Computed values

crystal & system & functional & remark & result \\
\hline
bare cubic TaN(100), distorted & surface Ta atom (bonded to 5 N, and to Si of the adsorbate; 0.5 Å below the adsorbate-free surface's top heavy atom; one of 2 alike) beside reacted Si2H6 (split into 2 × SiH3 (on Ta)), coverage 0.65 per nm² & PBEsol ΔSCF on r2SCAN+rVV10 geometries & its lab check passed, but had no case like this; the thin slab distorts; the surface is metastable, as it has a lower form; the slab is probably too thin, so it may be 0.4 eV off; other products may be lower & Ta 4f7/2 relative binding energy (substrate line set to zero) -0.47 eV \\
α-cristobalite SiO$_2$(101) surface with 4.9 single silanol groups per nm² & Ta atom (in C10H29N4Ta; bonded to 4 N, and to O of the surface) of reacted Ta(NtBu)(NMe2)3 (turned into C10H29N4Ta (with H2 from the slab, on O)), coverage 0.61 per nm² & PBEsol ΔSCF on r2SCAN+rVV10 geometries & not checked against measurements; other products may be lower; less sure for a transition metal in a compound & core-level Ta 4f7/2 binding-energy shift (relative to Ta bonded to 4 N in gaseous Ta(NtBu)(NMe2)3) 1.43 eV \\
hydrogen-passivated Si(100)-2×1 surface with a single H on every dimer atom & Ta atom (bonded to 5 F and H) of intact adsorbed TaF5, coverage 0.85 per nm² & PBEsol ΔSCF on r2SCAN+rVV10 geometries & not checked against measurements; less sure, as electrons probably drifted into a level that the hole pulls down; less sure for a transition metal in a compound & Ta 4f7/2 CLS relative to Ta coordinated to 5 F in an isolated TaF$_5$ molecule -2.82 eV \\